Within N12, IrCdAgH6 in F-43m (on the lattice of NaCdIrH6) is found to have a computed band gap of 2.51 eV.
AgGaSn2 in P4/mmm was studied in optPBE-vdW (remark: without LO-TO splitting), where its maximum zone-center phonon frequency (no LO-TO splitting) equals 102 cm⁻¹.